| crystal | space group | system | method | remark | result |
|---|---|---|---|---|---|
| Hf4Co7Ge6 | Im-3m | - | vdW-DF3-opt1 | - | density of states within about 0.4 eV of the Fermi level 0.512 states/eV per atom |
| Bi2STeI2 | Pm | sheet, 2 layers | HISS+SOC | - | calculated band gap 0.69 eV |
| Al$_5$CuNi$_2$ | R3m | (11$\bar{2}$0) face, thickness t = 6.9 Å | EAM (force field) | - | surface energy 1.26 J/m² |
| Re$_3$Ti$_5$ | Pmm2 | - | HSEsol | - | calculated band gap 0.00 eV |
| pseudobrookite magnesium dititanate | - | $\mathrm{Ge_{Mg}}$, site fraction 1/6 | r2SCAN+D3(BJ)-ATM | - | substitution energy 5.41 eV |
| Zr$_2$TeSe | Pmc2$_1$ | - | SevenNet-0 (machine-learned potential) | - | bulk modulus 90 GPa |
| Zr2RhPt3Si4 | P-4m2 | neutral Rh vacancy, 40-atom cell, from the pure elements | MS-B86bl | doubtful: it includes the strain energy of another functional's geometry | formation energy 2.67 eV |
| Zn$_3$ZrY$_2$ | P$\bar{3}$m1 | (10$\bar{1}$0) face, thickness t = 12.6 Å | r2SCAN+SOC | doubtful: it includes the strain energy of another functional's geometry | surface energy 1.36 J/m² |
| AgBaSi | Immm | (100) face, thickness t = 8.9 Å | HISS | - | calculated band gap 0.00 eV |
| BaSrZn$_2$SiSn | P3m1 | neutral $\mathrm{Zn_{i}}$, 24-atom supercell, referenced to the pure elements | DFT (r2SCAN) | - | formation energy 0.90 eV |
| BiSnAu$_2$ | Pmmn | (001) face, thickness t = 7.8 Å | DFT (r2SCAN) | - | mean distance to the nearest neighbour 2.810 Å; distance between the film's outermost nuclei 6.295 Å; shortest distance between two atoms 2.772 Å |
| VNiO$_4$ | C2/c | - | PBEsol+DMFT | - | largest lasting moment of a d shell in the paramagnet 0.896 μB; largest instantaneous moment of a d shell 1.454 μB |
| RuBaP | P4/nmm | (100) face, thickness t = 4.0 Å | r2SCAN+rVV10 | - | work function 3.54 eV |
| In2Ga3AsSb4 | Imm2 | (010) surface, 4.4 Å film | hybrid DFT (HSE06) | - | calculated smallest direct gap 1.109 eV |
| RuNi6Cu | P4/mmm | neutral Ni-on-Ru antisite, 32-atom cell, from the pure elements | DFT (r2SCAN) | doubtful: it includes the strain energy of another functional's geometry | formation energy -0.44 eV |
| Ca$_5$Sr$_4$Ba$_4$ | P$\bar{1}$ | - | hybrid DFT (HSE06) | - | density of states within about 0.4 eV of the Fermi level 1.124 states/eV per atom |
| pyrite-type iridium oxide | - | $\mathrm{F_{O}}$, site fraction 1/16 | DFT (r2SCAN) | - | density of states within about 0.4 eV of the Fermi level 0.600 states/eV per atom |
| TiSiC$_2$ | R3m | $\mathrm{Hf_{Ti}}$ (site 2 of 2), site fraction 1/8 | DFT (r2SCAN) | - | lattice constant a 3.197 Å; lattice constant c 32.16 Å; mean distance from the doped site to its 4 nearest neighbours 2.116 Å; change in volume per atom 1.315 % |
| SnPd$_6$Ca$_2$ | P$\bar{3}$ | neutral $\mathrm{Ca_{Pd}}$, 27-atom supercell, referenced to the pure elements | hybrid DFT (HSE06) | doubtful: it includes the strain energy of another functional's geometry | formation energy 0.47 eV |
| AlGa$_4$Pd | I4/mcm | - | r2SCAN+rVV10+SOC | doubtful | density of states within about 0.4 eV of the Fermi level 0.234 states/eV per atom |
| CrB-type ScSi | Cmcm | Pb substituting for Sc, 1 in 14 | DFT (r2SCAN) | - | density of states within about 0.4 eV of the Fermi level 0.492 states/eV per atom |
| columbite titanium dioxide | - | $\mathrm{Co_{Ti}}$, doped with 6.25% cobalt | DFT-PBEsol | - | calculated gap between filled and empty levels 0.164 eV |
| CoIr$_2$Sc$_3$ | P$\bar{3}$m1 | (10$\bar{1}$0) face, thickness t = 7.7 Å | hybrid DFT (HSE06) | - | calculated band gap 0.00 eV |
| HfWSi | Pnma | Mo substituting for W, 25% Mo | DFT (r2SCAN) | - | lattice constant a 6.918 Å; lattice constant b 3.494 Å; lattice constant c 8.162 Å; mean distance from the doped site to its 6 nearest neighbours 2.625 Å; change in volume per atom 0.008 % |
| Al$_2$PN | Cm | (010) face, thickness t = 5.2 Å | HSE06@PBE | - | calculated band gap 2.67 eV |
| CuClI | P$\bar{1}$ | (100) face, thickness t = 16.2 Å | DFT (r2SCAN) | - | density of states within about 0.2 eV of the Fermi level 0.901 states/eV per atom |
| Al$_5$CuIr$_4$ | P4/mmm | (110) face, thickness t = 8.4 Å | HISS | doubtful: it includes the strain energy of another functional's geometry | surface energy 2.15 J/m² |
| CeTeCl | - | (001) surface slab, around 8 angstroms thick, outermost tellurium swapped out for selenium | hybrid DFT (HSE06) | - | ionization energy 6.35 eV |
| Al$_2$PAs | I$\bar{4}$2d | - | DFT-PBEsol | - | elastic constant C33 117.5 GPa; elastic constant C44 55.46 GPa; highest zone-centre vibration of the computed cell 422.5 cm⁻¹; Poisson's ratio (Hill average) 0.273; Vickers hardness (empirical estimate) 6.419 GPa; longitudinal speed of sound in a polycrystal 6.663 km/s |
| Pd$_4$Co | C2/m | - | DFT (r2SCAN) | - | calculated band gap 0.00 eV |
| Cu$_3$LiCl$_4$ | I$\bar{4}$2m | - | GFN1-xTB (tight binding) | - | shear modulus (Hill average) 11.74 GPa; Young's modulus (Hill average) 32.58 GPa; elastic constant C11 56.81 GPa; elastic constant C12 43.89 GPa; elastic constant C13 43.64 GPa; elastic constant C33 56.95 GPa |
| Bi$_8$Sr$_5$Ba$_3$O$_{20}$ | Pm | - | hybrid DFT (HSE06) | doubtful: it includes the strain energy of another functional's geometry | energy of mixing from Sr2Bi2O5 and Ba2Bi2O5 in the Pnma structure 2.138 meV/atom |